{"formula": "Ni at the Σ5 (001) twist boundary in body-centred cubic Mo", "case": "one solute atom per 0.99 nm²", "xc": "r2SCAN", "remark": "this method missed its lab check", "segregation energy from a substitutional site in bulk Mo (negative if bound) (most stable site) [eV]": -1.27}
{"formula": "zirconium at the coincidence-lattice interface of molybdenum (110) with the (0001) face of β-phase Si3N4", "case": "substituting on the most compressed Mo site, one solute atom per 1.05 nm², matched at 15:2 surface cells, rotated by 19.5°, Si3N4 strained by 3.6% and 1.5%", "xc": "r2SCAN", "remark": "not checked against measurements; an idealized interface, with no sites tried inside the Si3N4", "segregation energy from a substitutional site in bulk Mo (negative if bound) [eV]": -1.13}
{"formula": "Ar at the coincidence interface of Mo(110) with TiN(001)", "case": "most stable interstitial site, one solute atom per 0.84 nm², matched at 12:10 surface cells, rotated by 26.2°, TiN strained by -1.9% and -4.1%", "xc": "r2SCAN", "remark": "not checked against measurements; an idealized interface, with no sites tried inside the TiN", "segregation energy from a substitutional site in bulk Mo (negative if bound) [eV]": -1.96}